r²SCAN ΔSCF gives an In atom (with a share of the trapped electrons; neighbours O at 2.05, 2.22, 2.23, 2.39 and 2.42 Å; nearest metal In at 2.95 Å; 4.48 Å from the defect) at interstitial H (charge -1; as a hydroxyl; nearest metals Ga at 2.3 Å, In at 2.7 Å, In at 2.8 Å, In at 2.9 Å and In at 3.1 Å) in amorphous In-Ga oxide (In:Ga = 3:1) (remark: not checked against measurements; a learned potential made the glass; metals trap two of the electrons, and in HSE06 such forms are almost never as stable as charge +1; includes a lasting rearrangement of the glass; without the cell's charged background, about 0.2 eV higher per unit of positive charge) a core-level In 3d binding-energy shift (relative to its element's mean in the defect-free film) of -0.12 eV.
rev-vdW-DF2 predicts that B in place of one Zr atom 1.1 Å below the Si-terminated ZrSi2(021) surface (axes c < a < b, B relaxes off the site) (remark: metastable, as a structure with a displaced host atom lies over 1 eV lower) has a distance from B to the nearest Zr of 2.45 Å.
r²SCAN+rVV10 predicts that the band of the antisymmetric Si-C stretch of CH3 bonded to Si (mixed with the Al-O stretch of OH bonded to two Al; rock of CH3 bonded to Si; 2 modes per cell) at the reacting site after the step O-H* + SiMe3(NMe2) → O-SiMe3* + HNMe2 on hydroxylated α-Al2O3(0001), with 15.3 bridging OH per nm² (1.4 nm² cell) (remark: not checked against measurements; the product may have lower forms) has an infrared intensity (per cell, field normal to the surface) of 19 km/mol.
PBE0-D3(BJ) on r²SCAN+rVV10 geometries gives the reaction B-N + HCl → B-Cl + H-N of one molecule with one B-N bond in amorphous sp²-bonded BN (at one 1.44 Å bond picked as typical, with the attacked B bonded to 3 N, and the leaving N to 3 B at angles of 110° and 119° to the bond) (remark: the glass is a bond-switching model; the highest of 2 saddles; a higher saddle may lie on the way) a calculated gap of the cell at Γ (at the transition state) of 4.06 eV.
r2SCAN meta-GGA gives a defect pair of a N vacancy defect and a Si-for-Al substitution (Vac$_{\mathrm{N}}$–Si$_{\mathrm{Al}}$) in wurtzite aluminium nitride (P6$_3$mc, #186) (N↑ − N↓ equivalent to 1 μB at q = +3 and 0 μB at q = +2, higher-lying local minimum at q = +3) (remark: one charge is never the lowest (negative U); the pair isn't bound at some charges; one charge would lose its carrier to a band; such values missed their lab check) an effective phonon energy (charge +3, along the +3/+2 configuration coordinate) of 31 meV, a relaxation energy (charge +2, from the geometry of charge +3) of 1.15 eV, a Huang Rhys factor (charge +2, from the geometry of charge +3) of 28, an effective phonon energy (charge +2, along the +3/+2 configuration coordinate) of 36 meV and an emission width at 0 K (electron capture at charge +3) of 0.53 eV.
ωB97X-D3(BJ) predicts that the vapor-phase protolysis Rh(hfac)(CO)$_2$ + H$_2$O$_2$ -> Rh(OOH)(CO)$_2$ + Hhfac (Hhfac: hexafluoroacetylacetone (enol), hfac: hexafluoroacetylacetonate) has a Rh-O distance (new bond in the first product) of 1.97 Å, a Rh-O Mayer bond order (new bond in the first product) of 0.87, a Hirshfeld charge on the Rh in the first product of 0.22 e, a H-O distance (new bond in the second product) of 0.99 Å and a H-O Mayer bond order (new bond in the second product) of 0.88.
RPBE//rev-vdW-DF2 gives the reaction RuCp2* → Ru(Cp)* + (Cp)* on Al-terminated RuAl(100) precovered with 3.1 CH3CH(CH2)CH3 per nm² (1.61 nm² cell) (remark: DFT didn't follow the whole path; the reactant is unbound in this method, so this means little) an activation barrier from the adsorbed reactant of 3.34 eV.
G0W0@ωB97X-D3(BJ)//ωB97X-D3(BJ) predicts that gaseous Ir(Me-amd)(cod) (name: (1,5-cyclooctadiene)(N,N'-dimethylacetamidinato)iridium) (remark: not checked against measurements) has a binding energy of occupied level 7 (counted from the highest, with levels of like energy grouped) of 10.9 eV, a binding energy of occupied level 8 (counted from the highest, with levels of like energy grouped) of 11.0 eV, a binding energy of occupied level 9 (counted from the highest, with levels of like energy grouped) of 11.9 eV, a binding energy of occupied level 10 (counted from the highest, with levels of like energy grouped) of 12.4 eV, a binding energy of occupied level 11 (counted from the highest, with levels of like energy grouped) of 13.5 eV and a binding energy of occupied level 12 (counted from the highest, with levels of like energy grouped) of 13.7 eV.
r²SCAN on HSE06 geometries gives Zn on Ga's site next to interstitial H in zinc-blende GaP (F-43m) (charge -1, spin 1/2, about Cs symmetry, nucleus: Ga with 4 P at 2.36 Å, 3.89 Å from the atom with the most spin) (remark: this charge is never the stable one) a net spin on the atom (in its Voronoi cell) of 0.019 electrons.
HSE06 hybrid DFT predicts that a defect pair of the F interstitial and substitutional Zn (F$_{\mathrm{i}}$–Zn$_{\mathrm{Si}}$) in elemental silicon-I (total magnetization (μB): 2 for q = +1, 1 for q = 0) (remark: the spin is unsure; such values missed their lab check) has an effective phonon energy (charge +1, along the +1/0 configuration coordinate) of 13 meV, a relaxation energy (charge 0, from the geometry of charge +1) of 0.19 eV, a Huang Rhys factor (charge 0, from the geometry of charge +1) of 12, an effective phonon energy (charge 0, along the +1/0 configuration coordinate) of 15 meV and an emission width at 0 K (electron capture at charge +1) of 0.11 eV.
HSE06 on r²SCAN geometries gives Si on As's site at the As core of the 30° Shockley partial in AlAs (F-43m) (Burgers vector 1/6⟨112⟩, line along ⟨110⟩, glide plane (111), core structure: glide set, with its core atoms paired along the line, one defect per 16.1 Å of line) (remark: not checked against measurements) a most stable charge state (at the core, Fermi level at mid-gap) of -1 e, a most stable charge state (in the bulk, Fermi level at mid-gap) of -1 e and a transition level above the bulk valence band (0/-1, in the bulk) of 0.29 eV.
r2SCAN meta-GGA gives an O atom (bonded to 3 Ga at 1.81 to 2.21 Å) in a-Ga$_2$O$_3$ (no defects, quench #7) (remark: such values missed their lab check; a learned potential made the glass) a quadrupole coupling C_Q of ¹⁷O of 4.22 MHz and a field-gradient asymmetry η of 0.39.